Simulation summary

According to r2SCAN+rVV10, a free-standing (101) film of 6 cation layers cut from polar orthorhombic (Pca21) HfO2 (polar axis c, with 3 H2O taken up on each face and 1 × (H⁺ taken off on the positive face and H⁺ added on the negative face) per 36 Å² cell) (remark: not checked against measurements) has an average net cation charge from Bader analysis in cation layer 1, counted from the face with positive bound charge of 2.65 e, an average net cation charge from Bader analysis in cation layer 2, counted from the face with positive bound charge of 2.67 e, an average net cation charge from Bader analysis in cation layer 3, counted from the face with positive bound charge of 2.66 e, an average net cation charge from Bader analysis in cation layer 4, counted from the face with positive bound charge of 2.66 e, an average net cation charge from Bader analysis in cation layer 5, counted from the face with positive bound charge of 2.67 e and an average net cation charge from Bader analysis in cation layer 6, counted from the face with positive bound charge of 2.66 e.

At the r2SCAN+rVV10 level, a vacuum-separated ZrO2 (101) slab containing 8 cation planes and constructed from the non-centrosymmetric orthorhombic structure (space group Pca2_1) (polar along c, each face with 3 NH in place of 3 O per 37 Å² surface cell, polarity labels refer to the as-cut slab) (remark: not checked against measurements; the film left that phase as it relaxed, and what it became depends on the search) shows an average net cation charge from Bader analysis in cation layer 1, counted from the face with positive bound charge of 2.54 e, an average net cation charge from Bader analysis in cation layer 2, counted from the face with positive bound charge of 2.60 e, an average net cation charge from Bader analysis in cation layer 3, counted from the face with positive bound charge of 2.67 e, an average net cation charge from Bader analysis in cation layer 4, counted from the face with positive bound charge of 2.68 e, an average net cation charge from Bader analysis in cation layer 5, counted from the face with positive bound charge of 2.68 e and an average net cation charge from Bader analysis in cation layer 6, counted from the face with positive bound charge of 2.67 e.

According to r2SCAN+rVV10, a vacuum-separated Hf0.5Zr0.5O2 (110) slab containing 8 cation planes and constructed from the non-centrosymmetric orthorhombic structure (space group Pca2_1) (P ∥ c, alt. Hf/Zr planes, O swapped for 2 Cl on both sides, 1× per side per 37 Å²) (remark: not checked against measurements) has a mean Bader charge of the cations in cation layer 1, counted inward from the surface and averaged over the two faces of 2.60 e, a mean Bader charge of the cations in cation layer 2, counted inward from the surface and averaged over the two faces of 2.65 e, a mean Bader charge of the cations in cation layer 3, counted inward from the surface and averaged over the two faces of 2.68 e and a mean Bader charge of the cations in cation layer 4, counted inward from the surface and averaged over the two faces of 2.67 e.

At the r2SCAN+rVV10 level, a free-standing (110) film of 12 cation layers cut from cubic (fluorite, Fm-3m) CeO2 (bare) (remark: not checked against measurements) shows a mean Bader charge of the cations in cation layer 1, counted inward from the surface and averaged over the two faces of 2.31 e, a mean Bader charge of the cations in cation layer 2, counted inward from the surface and averaged over the two faces of 2.38 e, a mean Bader charge of the cations in cation layer 3, counted inward from the surface and averaged over the two faces of 2.38 e, a mean Bader charge of the cations in cation layer 4, counted inward from the surface and averaged over the two faces of 2.38 e, a mean Bader charge of the cations in cation layer 5, counted inward from the surface and averaged over the two faces of 2.38 e and a mean Bader charge of the cations in cation layer 6, counted inward from the surface and averaged over the two faces of 2.38 e.

At the r2SCAN+rVV10 level, a free-standing slab model of the anatase (I41/amd) TiO2 (112) surface containing 6 cation layers (H2O adsorbed on both faces, 1 per 29 Å² on each) (remark: not checked against measurements) shows a mean Bader charge of the cations in cation layer 1, counted inward from the surface and averaged over the two faces of 2.28 e, a mean Bader charge of the cations in cation layer 2, counted inward from the surface and averaged over the two faces of 2.36 e and a mean Bader charge of the cations in cation layer 3, counted inward from the surface and averaged over the two faces of 2.36 e.

According to r2SCAN+rVV10, a free-standing (001) film of 7 cation layers cut from α-PbO2-type (Pbcn) SnO2 (indexed on a 4.7 × 5.7 × 5.2 Å cell, bare) (remark: not checked against measurements) has a mean Bader charge of the cations in cation layer 1, counted inward from the surface and averaged over the two faces of 2.47 e, a mean Bader charge of the cations in cation layer 2, counted inward from the surface and averaged over the two faces of 2.59 e, a mean Bader charge of the cations in cation layer 3, counted inward from the surface and averaged over the two faces of 2.59 e and a mean Bader charge of the cations in cation layer 4, counted inward from the surface and averaged over the two faces of 2.60 e.

According to r2SCAN+rVV10, a free-standing (11-20) film of 6 cation layers cut from α (corundum, R-3c) Al2O3 (indexed on a 4.8 × 4.8 × 13.0 Å cell, with 2 HF taken up on each face per 36 Å² cell) (remark: not checked against measurements) has a mean Bader charge of the cations in cation layer 1, counted inward from the surface and averaged over the two faces of 2.52 e, a mean Bader charge of the cations in cation layer 2, counted inward from the surface and averaged over the two faces of 2.52 e and a mean Bader charge of the cations in cation layer 3, counted inward from the surface and averaged over the two faces of 2.52 e.